Computed values

vdW-DF2 run on BeHg4Se5 (space group I-4), -2% biaxial strain in the (001) plane finished: min. optical phonon freq. at Γ (imag. as negative) = 18.52 1/cm
MACE-MPA-0 (machine-learned potential) run on orthorhombic NiGe (space group Pnma, no. 62), -3% biaxial strain parallel to (001), zero out-of-plane strain (remark: without LO-TO splitting) finished: maximum zone-center phonon frequency (no LO-TO splitting) = 289 1/cm
r2SCAN run on SrBeSbH (space group P3m1) finished: min. optical phonon freq. at Γ (imag. as negative) = 121.4 1/cm, relative permittivity ε_r (electronic contribution, averaged over directions) = 8.548, n_∞ (orientational average) = 2.924, signed birefringence (n_ε − n_ω) = -0.332
r2SCAN run on YAlO3 (space group Pnma) finished: E_f = -3.65 eV/atom [experiment: formation enthalpy -1813.4 kJ/mol (perovskite, 298 K)]
PBEsol run on ordered In0.8Ga0.2N (space group R-3m, no. 166) (remark: doubtful: the gap is so narrow that the bands may be inverted) finished: CBM effective mass = 0.08 mₑ
r2SCAN run on D019 WCo3 (space group P6_3/mmc, no. 194), -3% biaxial strain parallel to (0001), zero out-of-plane strain finished: net magnetization = 0.39 μ_B/atom
r2SCAN+SOC run on Ta3ZrW2 (space group P4/mmm, no. 123), uniaxially strained by +3% along [001] finished: near-Fermi-level density of states (DOS, window half-width ≈ 0.2 eV) = 0.906 states/eV per atom, ΔE vs. the undeformed cell = 8.744 meV per atom, stress along the uniaxial loading direction (positive for tension) = 5.191 GPa
HSE06 run on Rb2CaMgAs2 (space group P-4m2), on the lattice of Rb2CaMgSb2 finished: theoretical E_g (direct) = 1.258 eV
MACE-MPA-0 (machine-learned potential) run on Sn4Ge7Si (space group P3m1, no. 156), -3% biaxial strain parallel to (0001), zero out-of-plane strain finished: ΔE vs. the undeformed cell = 22.45 meV per atom, avg. in-plane stress (+ = tension) = -4.795 GPa
r2SCAN+SOC run on SrSnF6 (space group Fm-3m, no. 225) finished: E_f = -3.32 eV/atom
LDA run on PtPd2Cu (space group Cmmm, no. 65) finished: mean atomic volume = 13.7 Å^3/atom
HSE06 run on Cu2ZnSiSeSTe2 (space group Cm) finished: E_f = -0.42 eV/atom
LAK run on LiHfPtTl (space group F-43m, no. 216) finished: E_f = -0.44 eV/atom
HSE06 run on Sc3RhIn3Si2 (space group P-62m, no. 189) (remark: doubtful) finished: near-Fermi-level density of states (DOS, window half-width ≈ 0.2 eV) = 0.236 states/eV per atom
MACE-MPA-0 (machine-learned potential) run on InNiSn (space group P4/nmm) finished: Voigt–Reuss–Hill shear modulus = 23.95 GPa, aggregate Young's modulus Y (VRH) = 64.50 GPa, elastic modulus C11 = 107.8 GPa, elastic modulus C12 = 46.28 GPa, elastic modulus C13 = 43.46 GPa, elastic modulus C33 = 154.3 GPa
PBEsol run on ZnYScAl (space group F-43m, no. 216) finished: Θ_D (elastic) = 372.1 K